First-principles data

GaY3I3 [P-31m, no. 162] by r2SCAN -> volume 35.6 Å³ per atom
ScCuBaSe3 [Cmcm, no. 63] by vdW-DF3-opt2 -> volume 23.6 Å³ per atom
TiAlO3 [R32, no. 155] by r2SCAN -> volume 9.5 Å³ per atom
PuMgK2O6 [Fm-3m, no. 225] by r2SCAN -> volume 13.6 Å³ per atom